Computed values

crystal & space group & functional & remark & formation energy [eV per atom] \\
\hline
Ag1 Mg6 Pt2 & P-3m1 & OFR2 & doubtful: it includes the strain energy of another functional's geometry & -0.46 \\